DFT results

Calculations on Co2Ni2Ga3Hg in Fmmm with PBEsol yield a formation energy referenced to the P4/mmm phases of CoNiGa2 and CoNiHg2 of 62.74 meV per atom, a Poisson's ratio (Hill) of 0.377, a polycrystalline P-wave velocity of 4.697 km/s, a polycrystalline transverse sound velocity of 2.090 km/s and a Debye characteristic temperature from elastic data of 301.8 K.
With rev-vdW-DF2, we obtain for Hg3GaNi2Co2 in Fmmm, No. 69 (remark: doubtful: it includes the strain energy of another functional's geometry) a formation energy referenced to the P4/mmm phases of CoNiGa2 and CoNiHg2 of 49.80 meV per atom.